vacuum-separated HfO2 (001) slab containing 6 cation planes and constructed from the non-centrosymmetric orthorhombic structure (space group Pca2_1), polar direction c, N-for-O substitution on the positive side and F-for-O on the negative side, each at 1 per 26 Å²; HSE06 on r2SCAN+rVV10 geometries (remark: not checked against measurements); surface energy per unit area (mean of both faces, relative to the crystal and free HF and NH3 and H2O at 0 K): 2.21 J/m^2; energy relative to the bulk monoclinic (P21/c) phase and free HF and NH3 and H2O at 0 K: 674.3 meV per cation; parent bulk phase energy with the monoclinic (P21/c) bulk set to zero: 72.4 meV per cation; vacuum level (VL) offset of the +P face with respect to the −P face: -0.29 eV
a free-standing (101) film of 8 cation layers cut from polar orthorhombic (Pca21) Hf0.5Zr0.5O2, polar axis c, Hf and Zr in alternate planes, with 3 H2O taken up on each face and 1 × (H⁺ taken off on the positive face and H⁺ added on the negative face) per 37 Å² cell; PBEsol on r2SCAN+rVV10 geometries (remark: not checked against measurements); surface energy per unit area (mean of both faces, relative to the crystal and free H2O at 0 K): -0.19 J/m^2; E − E_ref (ref.: bulk monoclinic P21/c with isolated H2O at 0 K): 0.3 meV per cation; parent bulk phase energy with the monoclinic (P21/c) bulk set to zero: 55.2 meV per cation; reaction energy ΔE_rxn for H2O uptake (per cell, bare-film reference, negative if downhill): -9.295 eV
a free-standing (110) film of 8 cation layers cut from polar orthorhombic (Pca21) ZrO2, polar axis c, with 1 HCl taken up on each face per 37 Å² cell; LDA on r2SCAN+rVV10 geometries (remark: not checked against measurements); surface energy per unit area (mean of both faces, relative to the crystal and free HCl at 0 K): 0.58 J/m^2; E − E_ref (ref.: bulk monoclinic P21/c with isolated HCl at 0 K): 208.0 meV per cation; parent bulk phase energy with the monoclinic (P21/c) bulk set to zero: 40.1 meV per cation; mean HCl uptake energy per molecule, relative to the adsorbate-free film (negative if downhill): -2.653 eV